ωB97X-D3(BJ) gives the TS of the ligand exchange SiHCl3(g) + BBr3(g) → SiHBrCl2(g) + BBr2Cl(g) (singlet pathway) an absolute frequency of the imaginary mode of 122 cm-1 and a Hirshfeld group charge Q of the atoms originating from the first reactant of 0.12 e.
ωB97X-D3(BJ) gives the gas-phase TS for protolytic formation of Ta(OH)2Cl3 from Ta(OH)Cl4 and H2O with release of HCl (singlet pathway) an absolute frequency of the imaginary mode of 466 cm-1 and a Hirshfeld group charge Q of the atoms originating from the first reactant of 0.00 e.
ωB97X-D3(BJ) gives the transition state of the gas-phase protolysis V(N(CH3)2)4 + N2H4 → V(N(CH3)2)3(NH2NH) + HN(CH3)2 (reaction path with spin multiplicity 2) an absolute frequency of the imaginary mode of 1092 cm-1, a Hirshfeld group charge Q of the atoms originating from the first reactant of 0.10 e and a summed atomic spin populations Σρ_spin of the reactant 1 fragment of 0.98.
ωB97X-D3(BJ) gives the transition state of the gas-phase protolysis MoF5 + HN(CH3)2 → Mo(N(CH3)2)F4 + HF (doublet path) an absolute frequency of the imaginary mode of 219 cm-1, a Hirshfeld group charge Q of the atoms originating from the first reactant of -0.14 e and a summed atomic spin populations Σρ_spin of the reactant 1 fragment of 0.98.
ωB97X-D3(BJ) predicts that the transition state of the gas-phase oxidative addition Rh(C2H4)2(acac) + H2S → RhH(C2H4)2(acac)(SH) (singlet path; acac: acetylacetonate) has an absolute frequency of the imaginary mode of 734 cm-1 and a Hirshfeld group charge Q of the atoms originating from the first reactant of 0.09 e.
B3LYP-D4/C-PCM gives the first transition state in the aqueous cleavage of the Sn-O bond of Sn(OH)3-OIn(OH)2(H2O) (a cluster model of an oxide of In, Ga, Zn or Sn, such as IGZO or ITO) by HF (3 further explicit waters, etchant at 1 mol/L, a path on which the metal first binds the new group; at this point: Sn-F forms) an imaginary-mode frequency νi (magnitude) of 68 cm-1 and an attack angle relative to the bond to the leaving group of 74 deg.
B3LYP-D4/C-PCM gives TS3 of the acid hydrolysis of the Si-O bond in Si(OH)F2-OSi(OH)3 (a SiO2 cluster model) with H3O⁺ in water (3 further explicit waters, etchant at 1 mol/L, associative path; at this point: H transfer) an imaginary-mode frequency νi (magnitude) of 430 cm-1.
ωB97X-D3(BJ) gives the gas-phase TS for protolytic formation of MoO(OH)3Cl from MoO(OH)2Cl2 and H2O with release of HCl (singlet pathway) an absolute frequency of the imaginary mode of 467 cm-1 and a Hirshfeld group charge Q of the atoms originating from the first reactant of 0.03 e.
ωB97X-D3(BJ) gives the transition state of the gas-phase oxidative addition Ru(Me-amd)2(CO) + Si2H6 → Ru(Me-amd)2(SiH3)2(CO) (singlet path; Me-amd: N,N'-dimethylacetamidinate) an absolute frequency of the imaginary mode of 174 cm-1 and a Hirshfeld group charge Q of the atoms originating from the first reactant of 0.05 e.
ωB97X-D3(BJ) gives the transition state of the gas-phase oxidative addition CuCp + CH3CH2I → Cu(C2H5)CpI (singlet path) an absolute frequency of the imaginary mode of 247 cm-1 and a Hirshfeld group charge Q of the atoms originating from the first reactant of -0.02 e.
ωB97X-D3(BJ) gives the TS of the ligand exchange Ta(CH3)3Cl2(g) + Zn(C2H5)2(g) → Ta(C2H5)(CH3)2Cl2(g) + Zn(C2H5)(CH3)(g) (singlet channel, step 2 out of 2) an absolute frequency of the imaginary mode of 42 cm-1, a Ta–Zn distance for the extra bond between the two reactants of 2.82 Å, a Ta-Zn MBO (additional reactant–reactant bond) of 0.14, a Cl–Zn distance for the extra bond between the two reactants of 2.36 Å, a Cl-Zn MBO (additional reactant–reactant bond) of 0.49 and a Hirshfeld group charge Q of the atoms originating from the first reactant of -0.10 e.
ωB97X-V predicts that the TS of the ligand exchange MoF6(g) + Ga(CH3)3(g) → Mo(CH3)F5(g) + Ga(CH3)2F(g) (singlet pathway) has an absolute frequency of the imaginary mode of 113 cm-1 and a Hirshfeld group charge Q of the atoms originating from the first reactant of 0.01 e.